Nb₂F₁₃ in P1̄, #2 by r2SCAN+rVV10 => 11 component of the elastic stiffness tensor in Voigt notation 24.7 GPa, 12 component of the elastic stiffness tensor in Voigt notation 9.4 GPa, 13 component of the elastic stiffness tensor in Voigt notation 4.6 GPa, 22 component of the elastic stiffness tensor in Voigt notation 26.7 GPa, 23 component of the elastic stiffness tensor in Voigt notation 8.6 GPa, 33 component of the elastic stiffness tensor in Voigt notation 28.6 GPa